Simulation summary

formula; symmetry; method; plasma frequency along a [eV]; plasma frequency along b [eV]; plasma frequency along c [eV]; highest plasma frequency of any direction [eV]
Rh4SrSb2; P4_2/mnm, #136; r2SCAN+rVV10; 2.49; 2.49; 5.13; 5.13
Ni2La2Te; P-6m2, #187; r2SCAN+rVV10; 2.54; 2.54; 1.27; 2.54
Ti4La3O12; Amm2, #38; r2SCAN+rVV10; 2.01; 1.87; 2.32; 2.32
SnAg2Ba2; C2/c, #15; r2SCAN+rVV10; 0.99; 0.74; 1.04; 1.16